First-principles data

TiNb3SSe7 [Pm, no. 6]
functional: r2SCAN+D3(BJ)
remark: doubtful: a missing or small moment may come from starting with too little spin, or none
D(E) averaged from about 0.4 eV below to about 0.4 eV above EF: 0.514 states/eV per atom
spin polarization P close to the Fermi level: 17.85 %
largest on-site spin moment: 0.469 μB

RbMg4Bi3 [P4/mmm, no. 123]
functional: HSE03
calculated minimum vertical band gap: 0.956 eV